Calculated properties

compound & lab value & method & theoretical band gap [eV] \\
\hline
wurtzite MgTe & band gap = 3.49 eV (β, wurtzite, direct) & GW (G0W0 from PBE) & 3.69 \\